{"compound": "ordered In0.5GaAl0.5O3", "space_group": "Cm, No. 8", "method": "HSE06", "calculated least direct gap [eV]": 4.11, "calculated band gap with spin-orbit coupling [eV]": 4.02}
{"compound": "Ho2Ir2Zn", "space_group": "Immm, No. 71", "method": "r2SCAN", "shear modulus [GPa]": 45, "Young's modulus [GPa]": 121}
{"compound": "NaSi2N3", "space_group": "Cmc21, No. 36", "method": "r2SCAN+rVV10", "density [g/cm³]": 3.20, "energy above competing phases [meV/atom]": -137, "cohesive energy [eV/atom]": 5.47}
{"compound": "(021)-oriented Cu2AuInBi2 surface", "space_group": "Cmcm, No. 63", "method": "RPBE", "remark": "relaxed again to a volume 9% larger than its try's", "adsorption energy of S by RPBE [eV]": -0.63}